C DB backed by three Si atoms near the interface of SiO2 with the polar faces of 4H-SiC, interface model 3, 0.9 Å into the 4H-SiC from interface 2, the C face, (000-1), of 4H-SiC against SiO2 by HISS (remark: one site in one model; the same calculation in HSE06 failed its lab check) → ε(0/-1) − E_VBM, 4H-SiC 2.37 eV